Simulation summary

| Compound | Symmetry | Functional | Remark | Result | experiment |
|---|---|---|---|---|---|
| BaNi4Ga6 | P-6m2, No. 187 | r2SCAN | - | hyperbolic bandwidth 0.00 eV; avg. Im ε_inter for λ from 800 to 2500 nm 50 | - |
| NaPtO3 | R-3 | r2SCAN | - | PDOS(EF) of platinum 5d orbitals per eV per atom of Pt 0.14; PDOS(EF) of oxygen 2p orbitals per eV per atom of O 0.078 | - |
| Mn2Co | Pnma, No. 62 | r2SCAN | - | logarithmic derivative of the magnetic moment with respect to volume 0.75; inverse volume compressibility 110 GPa | - |
| MgGa2Bi | P4/mmm, No. 123 | r2SCAN | - | wavelength at the reflectance minimum 580 nm; dip reflectance 73 % | - |
| Bi2Ge3Te6 | R-3m, No. 166 | GW (G0W0 from r²SCAN) | - | theoretical Eg 0.9 eV | band gap = 0.24 eV (0 K) |
| C13H9BF2N2S | Cc | r²SCAN+rVV10 | - | mean atoms-in-molecules (AIM) basin volume for C 10.7 Å3; mean atoms-in-molecules (AIM) basin volume for H 6.2 Å3; mean atoms-in-molecules (AIM) basin volume for B 1.2 Å3; mean atoms-in-molecules (AIM) basin volume for N 11.9 Å3; mean atoms-in-molecules (AIM) basin volume for S 25.4 Å3; mean atoms-in-molecules (AIM) basin volume for F 17.2 Å3 | - |
| SrMgSn | P4/nmm, No. 129 | r2SCAN | metallic, and in good metals electrons carry most of the heat | K/μ 1.36; longitudinal sound velocity 4.26 km s⁻¹; transverse elastic wave velocity vt 2.59 km s⁻¹; average elastic wave velocity vm 2.86 km s⁻¹; T_Debye 274 K; minimum lattice thermal conductivity κ_min 0.54 W/(m K) | - |
| LiVCoGa | F-43m, No. 216 | r2SCAN | - | convex hull distance ΔE_hull 66 meV atom⁻¹; cohesive energy Ec 3.69 eV per atom; crystal density 6.70 g/cm³ | - |
| CaYPd2P2 | P-3m1, No. 164 | r2SCAN | - | 4d orbital population per Y atom (occupied states) 2.0; normalized first moment of the occupied Y 4d projected density of states about EF -2.95 eV; 4d orbital population per Pd atom (occupied states) 9.3; normalized first moment of the occupied Pd 4d projected density of states about EF -3.47 eV; 3p orbital population per P atom (occupied states) 4.1; normalized first moment of the occupied P 3p projected density of states about EF -3.23 eV | - |
| CaAgZn2 | Cmcm, No. 63 | r2SCAN | - | E_f -0.2 eV per atom | - |
| YRuGe | I4/mmm | r2SCAN | - | elastic constant C11 194 GPa; elastic constant C12 37.0 GPa; elastic constant C13 57.5 GPa; elastic constant C33 152 GPa; elastic constant C44 44.5 GPa; elastic constant C66 106 GPa | - |
| SrRh2Ga2 | P4/nmm, No. 129 | r2SCAN | - | zz component of the Sr electric-field-gradient tensor in its principal axis system -0.72 ×10²¹ V/m²; asymmetry parameter η of the Sr EFG tensor 0.00; abs(CQ) for Sr 5.29 MHz; frequency of the uppermost Sr NQR line 0.882 MHz | - |
| SrCa5P4 | C2/m, No. 12 | r²SCAN + SOC | - | bandgap (r2SCAN, SOC included) 0.84 eV | - |
| ZrTi5C3 | C2/m, No. 12 | r2SCAN | - | unscreened plasma frequency 3.02 eV; RMS Fermi velocity 2.85 ×10⁵ m/s; resistivity–mean free path product (ρλ) 16.5 ×10⁻¹⁶ Ω m²; smallest intraband plasma frequency 2.71 eV; ωp,max 3.18 eV; ρλ along the most favorable axis 14.9 ×10⁻¹⁶ Ω m² | - |
| CsGd(CO3)2 | P-1, No. 2 | r2SCAN | - | effective density of states in the valence band at room temperature 1.4e+21 per cm³; valence-band separation Ev1 − Ev2 within the VBM spin channel 0.03 eV; energy distance to the opposite-spin VBM 0.00 eV | - |
| Ca(NH3)2(BH4)2 | Pbcn, No. 60 | r²SCAN+rVV10 | - | conduction-band effective mass 0.77 m₀ | - |
| ErIrGe2 | Immm | r2SCAN | - | Im ε_inter at ħω = 3 eV 14; Im ε_inter at ħω = 5 eV 11 | - |
| AlCrSnO6 | P42nm | r²SCAN+U | - | Fermi-level DOS including spin-orbit effects 0.06 per eV per atom | - |
| Ca3N2 | Ia-3, No. 206 | r2SCAN | - | band-gap shift per unit pressure 29.1 meV/GPa; theoretical derivative of the band gap with respect to ln V -2.12 eV; theoretical derivative of the smallest direct gap with respect to ln V -2.03 eV; inverse volume compressibility 72.8 GPa | - |
| Ti3VAl2 | Cmmm, No. 65 | r2SCAN | - | bulk modulus B 123 GPa | - |
| NaAgMnTe3 | P21/m, No. 11 | r²SCAN+rVV10 | - | Fermi-level DOS including spin-orbit effects 0.32 per eV per atom | - |
| BiPaTe4 | P2/m, No. 10 | r²SCAN+rVV10 shifted to the HSE06 gap | - | theoretical offset of the absorption onset above the band gap 0.23 eV; absorption threshold for vertical transitions at α = 10 μm⁻¹ 1.83 eV; direct contribution to the absorption coefficient at 589 nm 27 per μm; ideal solar cell efficiency η (thickness L = 0.5 μm, direct absorption) 25.0 % | - |
| Rb3As2 | C2/c | HSE06 | - | theoretical Eg 0.2 eV | - |
| KBaGaTe3 | Cmcm, No. 63 | r²SCAN+rVV10 | - | 3p orbital population per K atom (occupied states) 6.0; K 3p-band center vs. VBM (occupied states) -13.84 eV; 5p orbital population per Ba atom (occupied states) 6.0; Ba 5p-band center vs. VBM (occupied states) -13.01 eV; 4s orbital population per Ga atom (occupied states) 1.2; Ga 4s-band center vs. VBM (occupied states) -6.58 eV | - |